{"formula": "β-Si3N4(0001) with 6.0 NH2 and 6.0 NH per nm²", "case": "band of the scissor of NH2 bonded to Si (2 modes per cell) at the reacting site before the step N-H* + SiMe3Cl → N-SiMe3* + HCl, 1.5 nm² cell", "xc": "rev-vdW-DF2", "remark": "not checked against measurements", "infrared intensity I_⊥ (per cell, field perpendicular to the surface plane) [km/mol]": 57}
{"formula": "α-cristobalite SiO₂(101) slab bearing 4.9 single silanols (≡Si-OH) per square nanometer of surface", "case": "band of the symmetric Si-C stretch of CH3 bonded to Si (mixed with the Si-N stretch of N bonded to two C and Si; one mode per cell) at the reacting site after the step O-H* + SiMe2(NMe2)2 → O-SiMe2(NMe2)* + HNMe2, 1.6 nm² surface cell", "xc": "DFT (PBEsol)", "remark": "not checked against measurements; the product may have lower forms; less sure, as it couples to atoms that were held; rough, from few k-points", "infrared intensity per cell, sum of the two in-plane polarizations [km/mol]": 40}